Simulation summary

We ran PBE0@PBE on a sheet of BiSbTe₃ (space group R3m) (2 monolayers) and found that its calculated smallest direct gap is 1.173 eV. We ran PBEsol on the (10-11) surface of CaMg2Sb2 (space group P-3m1) (17.7 Å film) and found that its electron affinity is 4.1 eV.